How well do first-principles methods describe Te2SeO7 (Pmn21)?

Density: calculated: r2SCAN+rVV10 4.92 g/cm³; HSEsol 4.82 g/cm³; r2SCAN+D4 4.86 g/cm³; r2SCAN+D3(BJ) 4.869 g/cm³; r²SCAN 4.73 g/cm³; HSE06+D3 4.94 g/cm³ | expt.: 4.82 g/cm³ (directly measured density, not X-ray); 4.85 g/cm³ (X-ray diffraction)